First-principles data

crystal, system, method, remark, result
gas-phase reaction Al(CH3)3 + B(OH)(OSiH3)2 → Al(OB(OSiH3)2)(CH3)2 + CH4, second reactant: a molecular model of boron's hydroxyl; surface modeled: silica, PBE0-D3(BJ)//ωB97X-D3(BJ), not checked against measurements, activation enthalpy at 298 K relative to the separated reactants on the singlet surface -21.5 kJ mol⁻¹
the gas-phase reaction Al(CH3)3 + SiH3NHSiH3 → Al(N(SiH3)2)(CH3)2 + CH4, second reactant: a molecular model of an imide bridge; surface modeled: silicon nitride, CCSD(T)//ωB97X-D3(BJ), not checked against measurements, activation enthalpy at 298 K relative to the separated reactants on the singlet surface 12.6 kJ mol⁻¹
the gas-phase reaction AlH2(OSiMe3) → AlH + SiMe3(OH), -, ωB97M-V//PBE0-D3(BJ), not checked against measurements, one-step enthalpy of the transition state relative to the reactants at 298 K 310.8 kJ mol⁻¹; Gibbs free energy of activation at 298 K and 1 bar (one step) 313 kJ mol⁻¹; Gibbs free energy of activation at 500 K and 1 bar (one step) 314 kJ mol⁻¹; Gibbs free energy of activation at 700 K and 1 bar (one step) 316 kJ mol⁻¹
gas-phase protolysis Ni(CH2CHCH2)Cp + HI → Ni(CH2CHCH2)I + CpH, -, PW6B95-D3(BJ)//ωB97X-D3(BJ), the same calculation in ωB97M-V missed its lab check on activation energies, activation enthalpy at 298 K relative to the separated reactants on the singlet surface 35.5 kJ mol⁻¹